First-principles data

## Mg2TaN3 (C2/m)
DFT (PBEsol) results
remark: without LO-TO splitting
ω_max(Γ): 713 1/cm

## CdZn2S2Se (C222), (001) in-plane biaxial strain of +1%
Stillinger-Weber (force field) results
remark: doubtful: it relaxed to a cell whose proportions differ from the given one's by over 8%; without LO-TO splitting
ω_max(Γ): 383 1/cm

## VPdSb (F-43m), 2.5 GPa
DFT-LDA results
remark: without LO-TO splitting
ω_max(Γ): 201 1/cm

## Ba4Mg2PdAuSn4 (Imm2)
DFT (PBEsol) results
remark: without LO-TO splitting
ω_max(Γ): 269 1/cm

## CsVS2 (C2/c), ε_[010] = -3%, uniaxial
DFT (PBEsol) results
remark: without LO-TO splitting
ω_max(Γ): 471 1/cm

## B2Al4AsSb5 (P3m1), strained +2.25% in shear between [0001] and [1-100]
r2SCAN meta-GGA results
remark: without LO-TO splitting
ω_max(Γ): 545 1/cm

## BaSnF6 (Fm-3m), (001) in-plane biaxial strain of +0.8%
r2SCAN meta-GGA results
remark: without LO-TO splitting
ω_max(Γ): 594 1/cm

## MoPd3 (Pmmn)
HSE06 hybrid DFT results
remark: without LO-TO splitting
ω_max(Γ): 236 1/cm

## eta-AuSn4 (Ccce)
r2SCAN meta-GGA results
remark: without LO-TO splitting
ω_max(Γ): 136 1/cm

## MnIn2 (P4/mmm)
r2SCAN meta-GGA results
remark: without LO-TO splitting
ω_max(Γ): 220 1/cm

## ordered In0.25Ga0.75As0.25Sb0.75 (Cm), 1.5 GPa
DFT (PBEsol) results
remark: without LO-TO splitting
ω_max(Γ): 183 1/cm

## ordered Mg0.25Cd0.25Zn0.5O (P3m1)
PET-OMat-S+D3(BJ) (machine-learned potential) results
remark: without LO-TO splitting
ω_max(Γ): 588 1/cm

## InAl2N3 (Imm2), +1.2% biaxial strain in the (001) plane
DFT (PBEsol) results
remark: without LO-TO splitting
ω_max(Γ): 705 1/cm

## CdZn3Se3Te (P3m1), +1.5% uniaxial strain along [11-20], other dimensions held
optPBE-vdW results
remark: without LO-TO splitting
ω_max(Γ): 208 1/cm

## ordered MgSi0.75Ge0.25N2 (P1)
DFT (PBEsol) results
remark: without LO-TO splitting
ω_max(Γ): 917 1/cm

## ZnRhF6 (R-3)
SevenNet-0 (machine-learned potential) results
remark: without LO-TO splitting
ω_max(Γ): 581 1/cm